Simulation summary

crystal & symmetry & case & theory & remark & result \\
\hline
the gas-phase dissociative ionization e⁻ + ZrF4(OH2) → ZrF4 + H2O⁺ + 2 e⁻ & - & - & r²SCAN-D4//ωB97X-D3(BJ) & not checked against measurements & 0 K thermochemical limit for the reaction 13.05 eV \\
free-standing GaS monolayer with an H adatom & - & - & r²SCAN+rVV10 & - & equilibrium charge state at midgap 1 e \\
EtOH adsorbed on Si0.5Ge0.5(100)-(2×1), with one Cl on each dimer atom & - & coverage 0.82 per nm², intact & ωB97M-V//r²SCAN+rVV10 & not checked against measurements; one random arrangement of the alloy & electronic adsorption energy ΔE$_{ads}$, exothermic negative -0.44 eV \\
layered Ruddlesden-Popper perovskite Sr$_{5}$Ti$_{4}$O$_{13}$ & - & (001) film clamped to the lattice of SrRuO3, space group Ccc2, the ideal Ruddlesden-Popper cell's axes a ≤ b & PBEsol on r²SCAN+rVV10 geometries & not checked against measurements; its symmetry isn't settled & average Born effective charge of O along the a axis -3.14 e; mean Born effective charge Z*$_{bb}$ of O -3.14 e; average c-axis Born charge of oxygen -3.01 e \\
bromellite (beryllium oxide) & - & P$_{Be}$, charge +3, no free-carrier scattering, 1e20 defects/cm³ & PBEsol (partly with r²SCAN force constants) + T-matrix and Boltzmann transport & the same calculation in r2SCAN missed its lab check on dopants that give free carriers; the defect's scattering is probably a little low; from a small supercell, whose images affect the defect strongly; the force constants are rough & average phonon-defect scattering rate at 3 THz 1.2 ns⁻¹; average phonon-defect scattering rate at 4 THz 4.8 ns⁻¹; average phonon-defect scattering rate at 6 THz 52 ns⁻¹; average phonon-defect scattering rate at 8 THz 220 ns⁻¹; average phonon-defect scattering rate at 12 THz 190 ns⁻¹; average phonon-defect scattering rate at 16 THz 180 ns⁻¹ \\
wurtzite GaN & P63mc & Cu on Ga's site, charge -1, spin 1/2, about Cs symmetry, nucleus: Cu with 4 N at 1.96 to 2.05 Å, part of the defect and with the most spin & HSE06 & not checked against measurements & C$_{Q}$(⁶³Cu) -149 MHz; electric field gradient asymmetry parameter 0.14 \\
SiCl$_{2}$I$_{2}$ adsorbed on the silicon-terminated (021) face of the C49 polymorph of TiSi$_{2}$ (a axis shortest, b axis longest) & - & - & optB88-vdW//rev-vdW-DF2 & the same calculation in rev-vdW-DF2 missed its lab check on binding energies & harmonic Gibbs free energy of adsorption at 10 Pa and 200 °C 0.61 eV; harmonic Gibbs free energy of adsorption at 10 Pa and 300 °C 0.86 eV; harmonic Gibbs free energy of adsorption at 10 Pa and 400 °C 1.11 eV \\
rutile germanium dioxide & - & Vac$_{Ge}$, charge -1, spin 1/2, about Cs symmetry, nucleus: Ge with 6 O at 1.85 to 1.93 Å, 2.7 Å from the atom with the most spin & PBEsol on HSE06 geometries & the state is in doubt; the isotropic part lacks core polarization & a$_{iso}$(⁷³Ge) 7.17 MHz; b(⁷³Ge) (hyperfine tensor with A∥ = a + 2b) 0.12 MHz \\